Simulation summary

According to HSE06, a neutral V(Te) center (site 2 of 3) in Sr₂GeTe₄ (Ama2, no. 40) (28-atom host supercell, chemical potentials taken from the elemental phases) has an E_form of 1.66 eV. According to SevenNet-0 (machine-learned potential), a neutral V(Mg) center (next to 9 Mg and 3 Y) in YMg₅ (R32, no. 155) (24-atom supercell, Mg-rich conditions) has an E_form of 0.83 eV. According to PBEsol, a neutral Al(Mg) center (site 2 of 2) in AlAg₁₂Mg₃ (P4/mmm, no. 123) (32-atom host supercell, chemical potentials taken from the elemental phases) has an E_form of 0.35 eV. According to LDA, a neutral V(O) center in AlYCO (P6₃mc, no. 186) (32-atom host supercell, chemical potentials taken from the elemental phases) (remark: doubtful: it includes the strain energy of another functional's geometry) has an E_form of 6.67 eV. At the LDA level, a neutral P(Ga) center (next to 1 N) in Al₂Ga₂NP₃ (P3m1, no. 156) (32-atom host supercell, chemical potentials taken from the elemental phases) (remark: doubtful: it includes the strain energy of another functional's geometry) shows an E_form of 1.70 eV. At the r2SCAN+D3(BJ) level, a neutral V(Be) center in ZnBeTe₂ (P4̄m2, no. 115) (32-atom host supercell, chemical potentials taken from the elemental phases) shows an E_form of 2.26 eV. At the r²SCAN level, a neutral V(Ga) center in GaCo₃Sc₂ (R3̄m, no. 166) (24-atom host supercell, chemical potentials taken from the elemental phases) (remark: doubtful: the cells may be in different spin or electronic states, so their differences needn't come from the stated change) shows an E_form of 0.85 eV. At the r²SCAN level, a neutral Ti(Ta) center (site 1 of 2) in CoRu₄Ta₂Ti₃ (P4mm, no. 99) (40-atom host supercell, chemical potentials taken from the elemental phases) shows an E_form of -1.04 eV. According to r²SCAN, a neutral V(Se) center (site 5 of 7) in Zn₄Cd₄Se₇Te (Pm, no. 6) (32-atom host supercell, chemical potentials taken from the elemental phases) has an E_form of 2.96 eV. At the r²SCAN level, a neutral V(Sn) center in SnTiMg₂ (P4/mmm, no. 123) (32-atom host supercell, chemical potentials taken from the elemental phases) shows an E_form of 2.71 eV. At the rVV10 level, a neutral V(Zr) center (next to 4 Se and 2 Te) in Ti₂Zr₂Se₅Te₃ (P1, no. 1) (36-atom host supercell, chemical potentials taken from the elemental phases) shows an E_form of 4.41 eV. At the PET-OMat-S (machine-learned potential) level, a neutral Ag(In) center in InAgAuCa (F4̄3m, no. 216) (32-atom host supercell, chemical potentials taken from the elemental phases) shows an E_form of 0.43 eV. According to PBEsol, a neutral Mn(Ni) center in NiMn₂Ge (P4/mmm, no. 123) (32-atom host supercell, chemical potentials taken from the elemental phases) has an E_form of 0.33 eV. At the HSE06 level, a neutral Co-on-Rh antisite (site 1 of 2) in Ru2Rh3CoAl6 (I4/mmm) (24-atom cell, from the pure elements) (remark: doubtful: it includes the strain energy of another functional's geometry) shows an E_form of 2.00 eV. At the PET-MAD-S 1.6 (machine-learned potential) level, a neutral Ti(Te) center in a sheet of TiZrSe₂Te₂ (36-atom host supercell, chemical potentials taken from the elemental phases) shows an E_form of 2.10 eV. According to HSE06, a neutral Pd(Ge) center in Pd₅La₂Ge₂ (P4/mmm, no. 123) (36-atom host supercell, chemical potentials taken from the elemental phases) (remark: doubtful: it includes the strain energy of another functional's geometry) has an E_form of 0.22 eV.